| compound | space group | case | functional | remark | result |
|---|---|---|---|---|---|
| monoclinic Cu2AuAg7Mn | Cm, no. 8 | - | hybrid DFT (HSE06) | - | N(E) within ~0.4 eV of E_F 0.236 states/eV per atom; spin polarization near the Fermi level -6.05 %; largest atomic spin magnetic moment 4.530 Bohr magnetons |
| rhombohedral PdMnS2(10-10) surface | R-3m, no. 166 | slab thickness = 5.4 Å | hybrid DFT (HSE06) | - | N(E) within ~0.2 eV of E_F 0.202 states/eV per atom; spin polarization near the Fermi level 21.00 %; largest atomic spin magnetic moment 3.549 Bohr magnetons |
| rhombohedral CrSb3S8 | R-3m, no. 166 | neutral vacancy on the sulfur sublattice (next to 3 Sb), supercell of 24 atoms | rVV10 | - | N(E) within ~0.4 eV of E_F 0.338 states/eV per atom; spin polarization near the Fermi level 17.83 %; total spin magnetic moment of the cell 2.605 Bohr magnetons; largest atomic spin magnetic moment 2.102 Bohr magnetons |
| TiSnPtS6 | Cm | - | hybrid DFT (HSE06) | - | theoretical smallest direct gap 1.753 eV |
| Li2ReBr6 | P-31m | sheet, 1 layer | DFT-PBEsol | not the ground state; doubtful: it includes the strain energy of another functional's geometry | formation energy per atom -1.01 eV per atom |
| monoclinic GaCu2La2 | C2/m, no. 12 | neutral vacancy on the lanthanum sublattice, supercell of 35 atoms | WC | - | N(E) within ~0.4 eV of E_F 0.820 states/eV per atom |
| TiRuRhZn | F-43m | (110) surface, 4.3 Å film | hybrid DFT (HSE06) | - | N(E) within ~0.2 eV of E_F 0.509 states/eV per atom |
| trigonal ordered PtSe1.5Te0.5 | P3m1, no. 156 | neutral tellurium on the platinum site (site 4 of 4), vs. pure elements, 36 atoms/cell | DFT (LDA) | doubtful: it includes the strain energy of another functional's geometry | E_form 0.98 eV |